DFT results

| formula | space group | method | mean Bader basin volume (Ba) [Å³] | mean Bader basin volume (Bi) [Å³] | mean Bader basin volume (N) [Å³] | mean Bader basin volume (F) [Å³] |
|---|---|---|---|---|---|---|
| Ba6Bi2NF | Fm-3m | r²SCAN+rVV10 | 29.9 | 57.7 | 17.5 | 14.2 |